Calculated properties

Compound & Space group & System & Theory & Remark & Result \\
\hline
Ga4Al2P3Sb3 & P3m1 & Pb substituting for Ga (site 2 of 4), 1 in 12 & DFT-r2SCAN & - & theoretical HOMO-LUMO energy gap ΔEHL 0.000 eV \\
Bi4Si3O12 & I-43d, cubic & rhenium replacing bismuth, 1 of 8 replaced & r2SCAN+SOC & - & theoretical HOMO-LUMO energy gap ΔEHL 0.596 eV \\
scheelite HfGeO4 & - & ruthenium replacing hafnium, 1 of 4 replaced & DFT-HSE06 & - & theoretical HOMO-LUMO energy gap ΔEHL 2.223 eV; total spin magnetic moment of the cell 2 μ_B; largest on-site spin moment 1.393 μ_B \\
Sn5Ge3Si4 & P3m1, trigonal & neutral antisite germanium on the silicon sublattice (site 1 of 4), calculated in a cell of 36 atoms & DFT-HSE06 & - & theoretical HOMO-LUMO energy gap ΔEHL 0.067 eV \\
GaKSb4 & Pnma, orthorhombic & zinc replacing gallium, 1 of 8 replaced & DFT-HSE06 & - & theoretical HOMO-LUMO energy gap ΔEHL 0.000 eV \\
RuY3O6 & R-3, rhombohedral & - & DFT-HSE06 & - & theoretical HOMO-LUMO energy gap ΔEHL 2.141 eV; largest on-site spin moment 1.677 μ_B \\
skutterudite RhAs3 & - & ruthenium replacing rhodium, 1 of 8 replaced & DFT-r2SCAN & - & theoretical HOMO-LUMO energy gap ΔEHL 0.000 eV \\
KNaSn2Cl6 & R3 & neutral Sn vacancy (3-fold site), 30-atom cell & DFT-PBEsol & - & theoretical HOMO-LUMO energy gap ΔEHL 0.993 eV \\
2H-GaP & - & iron replacing gallium, 1 of 18 replaced & DD-PBE0 & - & theoretical HOMO-LUMO energy gap ΔEHL 0.739 eV; total spin magnetic moment of the cell 1 μ_B; largest on-site spin moment 1.592 μ_B \\
BaYF5 & C2/c & Eu substituting for Y, 1 in 4 & PBE0 & - & theoretical HOMO-LUMO energy gap ΔEHL 6.172 eV; total spin magnetic moment of the cell 6 μ_B; largest on-site spin moment 5.943 μ_B \\
Al3Fe & P4_2/mnm, tetragonal & osmium replacing iron, 1 of 8 replaced & DFT-PBEsol & - & theoretical HOMO-LUMO energy gap ΔEHL 0.018 eV \\
ZnCd2S2Te & P3m1, trigonal & mercury replacing cadmium (next to 4 S), 1 of 8 replaced & optB88-vdW & - & theoretical HOMO-LUMO energy gap ΔEHL 0.000 eV \\
2H-InAs & - & chromium replacing indium, 1 of 18 replaced & vdW-DF2 & doubtful: the moment doesn't fit the electron count, so bands are partly filled on this k-mesh & theoretical HOMO-LUMO energy gap ΔEHL 0.000 eV \\
MgZnGa2Al2O8 & Imm2 & neutral H interstitial, 28-atom cell & DFT-PBEsol & - & theoretical HOMO-LUMO energy gap ΔEHL 0.534 eV \\
Hg3BeTe4 & Amm2, orthorhombic & - & SG4 & doubtful: the k-points may have missed a band edge, or a crossing of bands & theoretical HOMO-LUMO energy gap ΔEHL 0.086 eV \\
Pb5Se3Te2 & Immm & neutral Pb-on-Se antisite (site 1 of 2), 30-atom cell & optB86b-vdW & - & theoretical HOMO-LUMO energy gap ΔEHL 0.000 eV \\
RhLaC2 & P4_1, tetragonal & neutral rhodium interstitial, calculated in a cell of 32 atoms & DFT-HSE06 & - & theoretical HOMO-LUMO energy gap ΔEHL 0.000 eV \\
CuRb2F5 & P4/mmm, tetragonal & - & revPBE0 & - & theoretical HOMO-LUMO energy gap ΔEHL 4.331 eV; largest on-site spin moment 1.191 μ_B \\
Sn2Si4C5Ge & P2 & neutral C vacancy (site 2 of 3), 48-atom cell & TM & - & theoretical HOMO-LUMO energy gap ΔEHL 0.000 eV \\
Ga2S3 & I4_1md, tetragonal & germanium replacing gallium, 1 of 16 replaced & DD-r2SCANH & - & theoretical HOMO-LUMO energy gap ΔEHL 1.774 eV; total spin magnetic moment of the cell 1 μ_B; largest on-site spin moment 0.203 μ_B \\
Sr3Ga3Ge2TaO14 & P321 & Fe substituting for Ge, 1 in 4 & DFT-HSE06 & - & theoretical HOMO-LUMO energy gap ΔEHL 2.357 eV; total spin magnetic moment of the cell 4 μ_B; largest on-site spin moment 3.171 μ_B \\
SnSi2Ge3 & Cc, monoclinic & neutral tin interstitial, calculated in a cell of 36 atoms & DFT (LDA) & - & theoretical HOMO-LUMO energy gap ΔEHL 0.000 eV \\
Cd6S4SeTe & R3 & In substituting for Cd (next to 3 S and 1 Se), 1 in 12 & DFT (LDA) & doubtful: the moment doesn't fit the electron count, so bands are partly filled on this k-mesh & theoretical HOMO-LUMO energy gap ΔEHL 0.000 eV \\
wurtzite InN & - & silver replacing indium, 1 of 18 replaced & DFT (LDA) & - & theoretical HOMO-LUMO energy gap ΔEHL 0.000 eV \\
CaV2O6 & C2/c & W substituting for V, 1 in 8 & DD-RSH-CAM & - & theoretical HOMO-LUMO energy gap ΔEHL 5.469 eV; total spin magnetic moment of the cell 1 μ_B; largest on-site spin moment 0.800 μ_B \\
V2Bi4O11 & P-1, triclinic & germanium replacing bismuth (site 1 of 2), 1 of 8 replaced & DFT-r2SCAN & - & theoretical HOMO-LUMO energy gap ΔEHL 0.484 eV \\
ZrSiO4 & I41/amd & Rh substituting for Si, 25% Rh & DFT-PBEsol & - & theoretical HOMO-LUMO energy gap ΔEHL 0.361 eV \\
W2Se3Te & P-6m2, hexagonal & neutral tungsten vacancy (site 1 of 3), calculated in a cell of 36 atoms & r2SCAN+rVV10 & doubtful: the moment doesn't fit the electron count, so bands are partly filled on this k-mesh & theoretical HOMO-LUMO energy gap ΔEHL 0.000 eV \\
Ag2ZnSiTe4 & I-42m & Ga substituting for Si, 1 in 5 & DFT-PBEsol & - & theoretical HOMO-LUMO energy gap ΔEHL 0.000 eV \\
GeO & Pca2_1, orthorhombic & hydrogen replacing oxygen, 1 of 16 replaced & DFT-HSE06 & - & theoretical HOMO-LUMO energy gap ΔEHL 1.032 eV; total spin magnetic moment of the cell 1 μ_B; largest on-site spin moment 0.123 μ_B \\
ZrCu2Tl2S4 & P-1, triclinic & phosphorus replacing sulfur (3-fold site), 1 of 12 replaced & DFT-PBEsol & - & theoretical HOMO-LUMO energy gap ΔEHL 0.000 eV; theoretical max. energy gap near EF 0.270 eV \\
Sn2Pt2NbSc & Pmn2_1, orthorhombic & neutral antisite tin on the platinum sublattice (next to 1 Nb, 3 Sc and 4 Sn), calculated in a cell of 24 atoms & DFT-HSE06 & - & theoretical HOMO-LUMO energy gap ΔEHL 0.000 eV \\